Calculated properties

silicon carbide (SiC) (space group P6₃mc), Ga_Si at the (0001) double Shockley stacking fault (2SSF) of type (6,2), 4H polytype, Zhdanov notation read towards the Si face, charge state -1 by r2SCAN (VASP) (remark: not checked against measurements; uncertain by about 0.01 eV from the potential step across the fault) => segregation energy (on the site nearest the fault plane, negative if bound, from the bulk's hexagonal site, from the side of the polar fault on which the guest's energy is lower) 0.213 eV, segregation energy (on the lowest site near the fault, negative if bound, from the bulk's hexagonal site, from the side of the polar fault on which the guest's energy is lower) 0.079 eV
ruthenium (Ru) (space group Fm3̄m), Nb_Ru at the ISF on the (111) plane by RPBE on rescaled r2SCAN geometries (VASP) (remark: not checked against measurements) => E_seg at the site nearest the fault plane, negative for binding 0.159 eV, E_seg at the most stable site near the fault, negative for binding -0.043 eV